the gas-phase reaction SiI4 + H2O → SiI3(OH) + HI by transition-state theory on ωB97M(2)//PBE0-D3(BJ) (remark: not checked against measurements; the barrier from the reactants' complex may be much higher) => lg(k′/s⁻¹) at 200 °C and 100 Pa coreactant partial pressure, pseudo-first-order -6.1, lg(k′/s⁻¹) at 300 °C and 100 Pa coreactant partial pressure, pseudo-first-order -4.4, lg(k′/s⁻¹) at 400 °C and 100 Pa coreactant partial pressure, pseudo-first-order -3.3
gas-phase reaction SiH2I2 + H2O → SiHI2(OH) + H2 by transition-state theory on ωB97M(2)//PBE0-D3(BJ) (remark: not checked against measurements; the barrier from the reactants' complex may be much higher) => lg(k′/s⁻¹) at 200 °C and 100 Pa coreactant partial pressure, pseudo-first-order -13.1, lg(k′/s⁻¹) at 300 °C and 100 Pa coreactant partial pressure, pseudo-first-order -10.3, lg(k′/s⁻¹) at 400 °C and 100 Pa coreactant partial pressure, pseudo-first-order -8.4
gas-phase reaction SiMe3(NHSiMe3) + H2O → SiMe2(NHSiMe3)(OH) + CH4 by transition-state theory on ωB97M-V//PBE0-D3(BJ) (remark: not checked against measurements; the barrier from the reactants' complex may be much higher) => lg(k′/s⁻¹) at 200 °C and 100 Pa coreactant partial pressure, pseudo-first-order -18.7, lg(k′/s⁻¹) at 300 °C and 100 Pa coreactant partial pressure, pseudo-first-order -15.2, lg(k′/s⁻¹) at 400 °C and 100 Pa coreactant partial pressure, pseudo-first-order -12.7
gas-phase reaction Rh(MeCp)(CO)2 + NH3 → Rh(NH2)(CO)2 + MeCpH by transition-state theory on ωB97M-V//PBE0-D3(BJ) (remark: not checked against measurements; the saddle lies below the separated products; the barrier from the reactants' complex may be much higher) => lg(k′/s⁻¹) at 200 °C and 100 Pa coreactant partial pressure, pseudo-first-order -12.3, lg(k′/s⁻¹) at 300 °C and 100 Pa coreactant partial pressure, pseudo-first-order -9.7, lg(k′/s⁻¹) at 400 °C and 100 Pa coreactant partial pressure, pseudo-first-order -7.9